Calculations on Bi(TeO3)I (P21/c) with r²SCAN+D4 yield a shear modulus of 14 GPa and an elastic modulus (E) of 37 GPa.

With DFT (r2SCAN), we obtain for CaPd$_{4}$Ge$_{2}$ (P4$_{2}$/mnm) a shear modulus of 39 GPa and an elastic modulus (E) of 107 GPa.